First-principles data

elementary step *SiH2Br2 → *SiHBr2 + *H over Sc/Si-terminated ScSi(010) (lattice parameters ordered c < a < b) by rev-vdW-DF2 (remark: it probably has a faster way to split; further bonds break past the saddle) -> length of the breaking Si-H bond in the transition state 2.31 Å, absolute value of the transition-state imaginary frequency, frozen slab 644 cm^-1, transition-state net Bader charge of the adsorbate -1.86 e, change in forward activation energy on including zero-point energy -0.09 eV